## a-InGaZnO₄, O atom (bonded to 1 Ga and 3 Zn; 3.40 Å from the defect) at an O vacancy (charge 0; the missing O was bonded to 3 In and 1 Zn; nearest metals In at 1.5 Å, In at 2.0 Å, In at 2.4 Å, Zn at 2.5 Å and Zn at 3.1 Å)
DFT (r2SCAN) results
remark: not checked against measurements; a learned potential made the glass; with the core hole its sign may differ
O 1s binding energy shift in the initial-state approximation, relative to the O mean in the pristine film: 0.49 eV
O 1s BE shift (initial state only, same atom, defective minus pristine): 0.06 eV